At the PET-OMat-S (machine-learned potential) level, AgCdGaSe3 (Cc) shows a Hill-averaged shear modulus G<sub>H</sub> of 15.71 GPa, a VRH Young's modulus of 42.35 GPa, a highest Γ-point phonon frequency of the simulation cell of 245.9 cm-1, a Poisson's ratio (Voigt–Reuss–Hill average) of 0.348, a longitudinal wave velocity of the polycrystalline aggregate of 3.544 km/s and an isotropic aggregate V<sub>S</sub> of 1.712 km/s.

According to MACE-MPA-0 (machine-learned potential), Pb<sub>2</sub>CdSnTe<sub>4</sub> (R3m) has a Hill-averaged shear modulus G<sub>H</sub> of 14.40 GPa, a VRH Young's modulus of 38.58 GPa, an elastic constant C<sub>11</sub> of 56.98 GPa, an elastic constant C<sub>12</sub> of 32.51 GPa, an elastic constant C<sub>13</sub> of 30.64 GPa and an elastic constant C<sub>33</sub> of 59.98 GPa.

According to PET-OMat-S (machine-learned potential), Sc2Ti2Cu8In3Ga (I4/mmm) has a Hill-averaged shear modulus G<sub>H</sub> of 19.52 GPa, a VRH Young's modulus of 54.38 GPa, a highest Γ-point phonon frequency of the simulation cell of 252.2 cm-1, an energy of mixing ΔE<sub>mix</sub> (reference states: ScTiCu<sub>4</sub>In<sub>2</sub> and ScTiCu<sub>4</sub>Ga<sub>2</sub>, both in space group P4/mmm) of 8.640 meV per atom, a Poisson's ratio (Voigt–Reuss–Hill average) of 0.393 and a longitudinal wave velocity of the polycrystalline aggregate of 3.952 km/s.

At the PET-MAD-S 1.6 (machine-learned potential) level, Al<sub>3</sub>Ga<sub>2</sub>N<sub>3</sub>As<sub>2</sub> (C2) shows a Hill-averaged shear modulus G<sub>H</sub> of 72.52 GPa, a VRH Young's modulus of 182.7 GPa, a highest Γ-point phonon frequency of the simulation cell of 633.0 cm-1, an energy of mixing ΔE<sub>mix</sub> (reference states: Ga<sub>5</sub>N<sub>3</sub>As<sub>2</sub> and Al<sub>5</sub>N<sub>3</sub>As<sub>2</sub>, both in space group C2) of 31.50 meV per atom, a Poisson's ratio (Voigt–Reuss–Hill average) of 0.260 and a H<sub>V</sub> (empirical estimate) of 10.95 GPa.

At the PBEsol level, Mg<sub>2</sub>STe (I-42d) shows a Hill-averaged shear modulus G<sub>H</sub> of 14.46 GPa, a VRH Young's modulus of 39.28 GPa, an elastic constant C<sub>11</sub> of 57.24 GPa, an elastic constant C<sub>12</sub> of 40.78 GPa, an elastic constant C<sub>13</sub> of 41.02 GPa and an elastic constant C<sub>33</sub> of 56.17 GPa.

At the MACE-MPA-0+D3(BJ) (machine-learned potential) level, MgCdSeTe (I2<sub>1</sub>2<sub>1</sub>2<sub>1</sub>) shows a Hill-averaged shear modulus G<sub>H</sub> of 13.08 GPa, a VRH Young's modulus of 35.60 GPa and a Poisson's ratio (Voigt–Reuss–Hill average) of 0.361.

At the PET-OMat-S (machine-learned potential) level, Au<sub>3</sub>In<sub>3</sub>Sn (R-3) shows a Hill-averaged shear modulus G<sub>H</sub> of 6.40 GPa, a VRH Young's modulus of 18.46 GPa, an elastic constant C<sub>11</sub> of 66.71 GPa, an elastic constant C<sub>12</sub> of 56.04 GPa, an elastic constant C<sub>13</sub> of 44.24 GPa and an elastic constant C<sub>33</sub> of 55.99 GPa.

At the PET-OMat-S (machine-learned potential) level, Ta4Co7RuAl4 (P-43m) shows a Hill-averaged shear modulus G<sub>H</sub> of 81.90 GPa, a VRH Young's modulus of 216.5 GPa, a highest Γ-point phonon frequency of the simulation cell of 351.6 cm-1, an energy of mixing ΔE<sub>mix</sub> (reference states: TaCo<sub>2</sub>Al and TaRu<sub>2</sub>Al, both in space group Fm-3m) of 17.25 meV per atom, a Poisson's ratio (Voigt–Reuss–Hill average) of 0.322 and a longitudinal wave velocity of the polycrystalline aggregate of 5.459 km/s.